germanium telluride (GeTe) in R3m, polar rhombohedral structure, in biaxial tension in (10-10), equal strains in the plane, free along its normal | DFT-PBEsol (remark: past the first instability in r2SCAN) | in-plane Cauchy stress (σ_1 + σ_2)/2 under 18% biaxial strain 4.79 GPa | in-plane Cauchy stress (σ_1 + σ_2)/2 under 20% biaxial strain 4.63 GPa